Simulation summary

CaMg2Cu4 (I4/mmm), neutral Cu vacancy, 28-atom cell, from the pure elements
functional: r²SCAN
ΔE_f: 0.60 eV

hexagonal germanium oxide, cadmium-for-germanium substitution, dopant: Cd, 11.1%
functional: MN15-L
total magnetic moment per cell: 2 Bohr magnetons
max. atomic spin moment m_s: 0.729 Bohr magnetons

Ga4Al4As5Sb3 (P3m1), Zn substituting for Ga (site 2 of 4), 1 in 12
functional: vdW-DF-cx
remark: doubtful
total magnetic moment per cell: 0.000 Bohr magnetons
max. atomic spin moment m_s: 0.000 Bohr magnetons

Pb3 S2 Se4 Sn3 (P-3m1, no. 164)
functional: r²SCAN
E_f: -0.55 eV per atom

NpCu2Ge2 (I4/mmm), (100) surface, 8.0 Å film
functional: r²SCAN
net magnetic moment μ: 0.88 μB per atom

Ag1 Ba1 Bi1 Se3(010) surface (P21/m, no. 11), 8.5-Å-thick slab
functional: SCAN+rVV10
calculated electronic band gap: 1.54 eV

Ba2 O1 P2 Sr2(100) surface (I4/mmm, no. 139), 4.8-Å-thick slab
functional: HSE06
E_vac − E_CBM: 1.35 eV

thortveitite-type YDS
functional: BEEF-vdW
E_f: -3.32 eV per atom

Mo1 Ta1 W1 (I4mm, no. 107)
functional: HISS+SOC
calculated electronic band gap: 0.00 eV

La1 N2 Zr1 (R-3m, no. 166), lead-for-zirconium substitution, substituted fraction x = 1/7
functional: HSE06
energy of substitution: 6.43 eV

Au2 Pt1 Sc4 Zn1 (R-3m, no. 166)
functional: r²SCAN
lattice parameter a: 4.728 Å
c lattice constant: 23.29 Å

Nb3 Ni1 S6 (P6322, no. 182), manganese-for-nickel substitution, substituted fraction x = 1/4
functional: r²SCAN
lattice parameter a: 5.807 Å
c lattice constant: 12.12 Å
average distance from the impurity site to the 6 nearest atoms: 2.517 Å
volume change per atom: 1.501 %